Calculated properties

## Cu2HgSiS2Se2 (#5), vanadium atom occupying a silicon lattice site, 1/4 substitution
GGA-PBEsol results
energy of substitution: 0.01 eV

## In5GaP2Sb4 (#25)
r²SCAN results
a-axis length: 4.420 Å
b: 4.437 Å
cell parameter along the c axis: 18.84 Å

## ordered Mg2In2.5Ga0.5 (#2), (001) facet, 13.5-Å-thick slab
HSE results
remark: doubtful
density of states N(E) averaged over approximately EF ± 0.2 eV: 0.316 states/eV per atom

## wurtzite-derived beryllium silicon nitride, (010) facet, 8.6-Å-thick slab
GGA-PBEsol results
ionization potential: 6.38 eV

## ZrSnTe4 (P2/m), sheet, 2 layers
LDA results
remark: doubtful: the cells may differ in a second way, such as a distortion that only some of them made, so their differences needn't come from the stated change
density of states N(E) averaged over approximately EF ± 0.2 eV: 0.370 states/eV per atom

## intermetallic ZrW2 (#194)
GGA-PBEsol results
density of states N(E) averaged over approximately EF ± 0.4 eV: 0.584 states/eV per atom

## AlInGe2O7 (#74)
TPSS results
remark: doubtful: it includes the strain energy of another functional's geometry
E_mix (ref. In2Ge2O7 and Al2Ge2O7, both Fd-3m): -5.902 meV per atom

## Nb5AlSn2 (I4/mcm), (101) surface, 4.6 Å film
r²SCAN results
vacuum work function: 4.09 eV